Computed values

- alpha-quartz SiO$_{2}$, Cu in an interstitial position, charge +2, spin 1/2, about C1 symmetry, nucleus: O with 2 Si at 1.65 to 1.67 Å and 1 Cu at 2.26 Å, 2.26 Å from the atom with the most spin: DD-PBE0 on HSE06 geometries (remark: the sign means little, as η is near 1) quadrupole coupling eQVzz/h of ¹⁷O -4.75 MHz
- ferroelectric orthorhombic HfO$_{2}$, C substitutional on O, charge +1, spin 1/2, on the O site with 4 Hf at a mean 2.18 Å, about C1 symmetry, nucleus: O with 3 Hf at 2.04 to 2.15 Å, 2.72 Å from the atom with the most spin: r2SCAN on HSE06 geometries (remark: the electron may be partly the host's own) quadrupole coupling eQVzz/h of ¹⁷O 1.52 MHz, net spin on the atom (in its Voronoi cell) 0.036 electrons